{"formula": "amorphous In-Ga-Zn oxide (In:Ga:Zn = 1:3:2)", "case": "O atom (bonded to 1 In, 2 Ga and 1 Zn; to 1 In and 2 Ga without the defect; 3.83 Å from the defect) at an O vacancy (charge +2; the missing O was bonded to 1 In, 1 Ga and 1 Zn; nearest metals In at 2.4 Å, Zn at 2.4 Å, Ga at 3.2 Å, Ga at 3.3 Å and In at 3.4 Å)", "xc": "r²SCAN", "remark": "such values missed their lab check; a learned potential made the glass; includes a lasting rearrangement of the glass", "¹⁷O QCC (C_Q) [MHz]": -3.82, "ηQ": 0.79}
{"formula": "a-InGaZnO4 at a low density of 4.75 g/cm³", "case": "O atom (bonded to 2 In and 1 Ga; 2.82 Å from the defect) at an O vacancy holding one H (charge -1; as H on metal; the missing O was bonded to 2 In and 1 Ga; nearest metals Ga at 1.6 Å, In at 2.3 Å, Ga at 3.3 Å, In at 3.6 Å and In at 3.7 Å)", "xc": "LAK on r2SCAN geometries", "remark": "such values missed their lab check; a learned potential made the glass; metals trap two of the electrons, and in HSE06 such forms are almost never as stable as charge +1", "¹⁷O QCC (C_Q) [MHz]": 4.70}
{"formula": "amorphous InGaZnO_x (In/Ga/Zn molar ratio 4/2/3)", "case": "O atom (bonded to 1 In and 2 Ga; 2.94 Å from the defect) at interstitial H (charge -1; as H on metal; nearest metals Zn at 1.7 Å, In at 2.0 Å, Zn at 2.4 Å, Ga at 3.2 Å and In at 3.2 Å)", "xc": "HSE06 on r2SCAN geometries", "remark": "such values missed their lab check; a learned potential made the glass; usually not the lowest form at this charge", "¹⁷O QCC (C_Q) [MHz]": 6.18}
{"formula": "amorphous In-Ga-Zn oxide (In:Ga:Zn = 2:1:1)", "case": "O atom (bonded to 2 In and 2 Ga at 1.89 to 2.40 Å), defect-free, quenched sample 1", "xc": "HSE06 on r2SCAN geometries", "remark": "such values missed their lab check; a learned potential made the glass", "¹⁷O QCC (C_Q) [MHz]": 3.66}